r²SCAN+rVV10 run on C14H12F2MnO6 (space group P2_1/c, No. 14) finished: energy above hull (E_hull) = 206 meV/atom, cohesive energy of the solid = 5.12 eV/atom, density = 1.83 g cm⁻³
hybrid DFT (HSE06) run on NiMn(SeO4)2 (space group P-3m1, No. 164) finished: computed minimum direct band gap = 4.13 eV